Calculated properties

Crystal & Symmetry & Case & Method & Remark & Result & observed \\
\hline
Ni$_2$Pt$_2$H(0001) slab & R-3m, no. 166 & - & r²SCAN & - & work function φ 5.34 eV & - \\
GdLu$_2$H$_3$O$_3$ & Pnma, no. 62 & - & r²SCAN & - & calculated energy band gap 3.09 eV & - \\
Bi$_3$SbS$_6$ & Pm, no. 6 & - & G0W0 with spin-orbit coupling & - & calculated energy band gap 1.24 eV & - \\
GeSi$_{15}$C$_{16}$ & P3m1, no. 156 & - & r²SCAN+rVV10 & - & calculated energy band gap 2.53 eV & - \\
Rb$_3$Li$_3$Zn$_3$TeS$_5$ & Imm2, no. 44 & - & r²SCAN+rVV10 & - & heat of formation -1.26 eV atom⁻¹ & - \\
AlSiCN & P3m1, no. 156 & - & r²SCAN+rVV10 & - & shear modulus G 157 GPa; Young's modulus E 380 GPa & - \\
Ba5LaTh25P32 & P2/m & - & r²SCAN & - & V/N 27.4 A^3/atom & - \\
Ta$_4$Rh$_7$Pt$_9$ & P4/mmm, no. 123 & - & r²SCAN & - & V/N 15.0 A^3/atom & - \\
HfN (hafnium(III) nitride) & P6$_3$/mmc, no. 194 & - & GGA-PBEsol & - & shear modulus G 177 GPa; Young's modulus E 437 GPa & HfN (cubic, Fm-3m): shear modulus 202 GPa; HfN (rock salt, Fm-3m): Young's modulus 411 GPa \\
Sc$_2$AlN$_3$ & C2/m, no. 12 & - & r²SCAN & - & D$_{calc}$ 3.88 g/cc; formation energy ΔE$_{cp}$ relative to the most competing phases 205 meV/atom; cohesive energy of the solid 6.13 eV atom⁻¹ & - \\
ZrAl$_2$Si & Pmma, no. 51 & - & r²SCAN & - & bulk modulus B$_0$ 106 GPa & - \\
Tm$_2$Hf$_2$O$_7$ (thulium hafnate) & P1, no. 1 & (10-1) face & band alignment (HSE06, as a correction to r²SCAN) & from the mean of two faces 1.9 eV apart; a learned potential puts a cut that couldn't be used 0.32 J/m² lower; 4f levels left out & HSE06 CBO vs. InP 3.52 eV; E$_v$(InP) − E$_v$ at the HSE06 level 0.69 eV; HSE06 limiting barrier height from InP at the most stable surface 0.69 eV & - \\
LiLa$_3$Mg$_2$Ag$_3$As$_6$ & R3, no. 146 & neutral La vacancy, at the La-rich extreme & r²SCAN & - & formation energy 6.67 eV & - \\
Mn$_4$FeCo$_3$(014) slab & Immm, no. 71 & - & r²SCAN & - & work function φ 3.75 eV & - \\
MnN (manganese mononitride) & P4/mmm, no. 123 & - & r²SCAN+U & the magnetic order is undecided & net spin moment 0.21 μB/atom & - \\
Tl$_2$Ag$_5$O$_6$ & P-31m, no. 162 & - & r²SCAN & - & V/N 15.0 A^3/atom & - \\